Calculated properties

SevenNet-l3i5 (machine-learned potential) run on AgAsS4Zn in I-4, #82 finished: compression modulus = 28 GPa